{"compound": "PtPd3(100) surface", "space_group": "I4/mmm", "system": "7.8 Å film", "method": "PBEsol", "γ_surf [J/m²]": 2.0}
{"compound": "LaAu2ZnAl2(11-20) surface", "space_group": "P-3m1", "system": "4.4 Å film", "method": "PBEsol", "γ_surf [J/m²]": 1.1}
{"compound": "ZrTiSn(100) surface", "space_group": "I4/mmm", "system": "7.9 Å film", "method": "HSE06", "remark": "doubtful: it includes the strain energy of another functional's geometry", "γ_surf [J/m²]": 1.9}
{"compound": "Ta2Mn", "space_group": "I4/mmm", "system": "(001) surface, 4.8 Å film", "method": "HSE03", "remark": "doubtful: it includes the strain energy of another functional's geometry", "γ_surf [J/m²]": 3.3}
{"compound": "CuPS(010) surface", "space_group": "Pnma", "system": "3.5 Å film", "method": "HSE06", "remark": "doubtful: it includes the strain energy of another functional's geometry", "γ_surf [J/m²]": 0.3}
{"compound": "SrPdSi3", "space_group": "I4mm", "system": "(100) surface, 8.5 Å film", "method": "PET-OMAD-S (machine-learned potential)", "γ_surf [J/m²]": 0.9}
{"compound": "Sc3Au2CuZn3(10-10) surface", "space_group": "P-62m", "system": "18.2 Å film", "method": "vdW-DF", "remark": "doubtful: it includes the strain energy of another functional's geometry", "γ_surf [J/m²]": 1.6}
{"compound": "BaAg2Al2(100) surface", "space_group": "P4/nmm", "system": "4.6 Å film", "method": "PBEsol", "γ_surf [J/m²]": 0.8}
{"compound": "YSc2ZrSb2(100) surface", "space_group": "I4mm", "system": "4.2 Å film", "method": "LDA", "remark": "doubtful: it includes the strain energy of another functional's geometry", "γ_surf [J/m²]": 1.4}
{"compound": "Co2Hf3Ge4(010) surface", "space_group": "C2/m", "system": "7.9 Å film", "method": "HSEsol", "remark": "doubtful: it includes the strain energy of another functional's geometry", "γ_surf [J/m²]": 1.5}
{"compound": "Zr2V3Pt(10-10) surface", "space_group": "P6_3/mmc", "system": "4.4 Å film", "method": "MACE-MPA-0 (machine-learned potential)", "γ_surf [J/m²]": 1.9}
{"compound": "MgCo4Ga3(11-20) surface", "space_group": "R-3m", "system": "10.1 Å film", "method": "HSE06", "remark": "doubtful: it includes the strain energy of another functional's geometry", "γ_surf [J/m²]": 2.1}
{"compound": "In3GaN4(11-20) surface", "space_group": "R-3m", "system": "6.4 Å film", "method": "optPBE-vdW", "remark": "doubtful: it includes the strain energy of another functional's geometry", "γ_surf [J/m²]": 1.4}
{"compound": "Cr3Si4(110) surface", "space_group": "I4/mmm", "system": "8.5 Å film", "method": "PET-OMat-S (machine-learned potential)", "γ_surf [J/m²]": 1.8}
{"compound": "ReO3 (rhenium(VI) oxide)", "space_group": "P6/mmm", "system": "(10-10) slab, 15.4 Å film", "method": "vdW-DF-cx", "remark": "doubtful: it includes the strain energy of another functional's geometry", "γ_surf [J/m²]": 1.2}
{"compound": "Sr2YTaO6", "space_group": "P21/c", "system": "(010) surface, 5.9 Å film", "method": "PBEsol", "γ_surf [J/m²]": 1.1}
{"compound": "La3NiSi3", "space_group": "Imm2", "system": "(010) surface, 6.5 Å film", "method": "r²SCAN", "γ_surf [J/m²]": 1.4}
{"compound": "NaBGeO4(100) surface", "space_group": "I-4", "system": "7.2 Å film", "method": "HSE06", "γ_surf [J/m²]": 0.9}
{"compound": "HfZrCoAs(001) surface", "space_group": "P2_1/m", "system": "14.0 Å film", "method": "PET-OMat-S (machine-learned potential)", "γ_surf [J/m²]": 1.4}
{"compound": "Hf3Se4(001) surface", "space_group": "C2/m", "system": "11.8 Å film", "method": "SCAN+rVV10", "remark": "doubtful: it includes the strain energy of another functional's geometry", "γ_surf [J/m²]": 1.4}
{"compound": "Ba2Sr8Mg(001) surface", "space_group": "C2/m", "system": "8.7 Å film", "method": "HSE06", "remark": "doubtful: it includes the strain energy of another functional's geometry", "γ_surf [J/m²]": 0.4}
{"compound": "Cu2CdGeSeTe3(010) surface", "space_group": "Cm", "system": "8.5 Å film", "method": "PET-OMat-S (machine-learned potential)", "γ_surf [J/m²]": 0.4}
{"compound": "V4Pd(010) surface", "space_group": "Fmmm", "system": "6.4 Å film", "method": "HSE06", "remark": "doubtful: it includes the strain energy of another functional's geometry", "γ_surf [J/m²]": 2.4}
{"compound": "BiGaSe3(010) surface", "space_group": "P2_1/m", "system": "7.8 Å film", "method": "PET-OMAD-S (machine-learned potential)", "remark": "doubtful: the cells may differ in a second way, such as a distortion that only some of them made, so their differences needn't come from the stated change", "γ_surf [J/m²]": 0.3}
{"compound": "CoCuSn4(11-20) surface", "space_group": "R-3m", "system": "8.8 Å film", "method": "HSE06", "remark": "doubtful: it includes the strain energy of another functional's geometry", "γ_surf [J/m²]": 0.7}
{"compound": "Ta3MnRu2(110) surface", "space_group": "P4/mmm", "system": "6.4 Å film", "method": "r2SCAN+rVV10", "γ_surf [J/m²]": 3.0}
{"compound": "W2Co3Ni3", "space_group": "R32", "system": "(10-10) surface, 5.8 Å film", "method": "r2SCAN+rVV10", "remark": "doubtful: it includes the strain energy of another functional's geometry", "γ_surf [J/m²]": 2.9}
{"compound": "Zr4AuAs(101) surface", "space_group": "P4/mcc", "system": "6.3 Å film", "method": "SevenNet-0 (machine-learned potential)", "γ_surf [J/m²]": 1.3}
{"compound": "Cr2MnZnF8(100) surface", "space_group": "C2/m", "system": "6.8 Å film", "method": "PBEsol", "remark": "not the ground state", "γ_surf [J/m²]": 0.5}
{"compound": "Cd2ZnS3(10-10) surface", "space_group": "P6_3mc", "system": "6.9 Å film", "method": "PBEsol", "γ_surf [J/m²]": 0.4}
{"compound": "Ti3AgS6(11-20) surface", "space_group": "R-3", "system": "5.8 Å film", "method": "HSE06", "remark": "doubtful: it includes the strain energy of another functional's geometry", "γ_surf [J/m²]": 0.5}
{"compound": "Nb2WCN2", "space_group": "P-6m2", "system": "(11-20) surface, 8.8 Å film", "method": "PET-MAD-S 1.6 (machine-learned potential)", "γ_surf [J/m²]": 2.9}